DFT results

TiLi2O3 (space group C2/c, No. 15)
functional: r2SCAN meta-GGA
average distance between Ti and its 6 nearest neighbours: 1.969 angstrom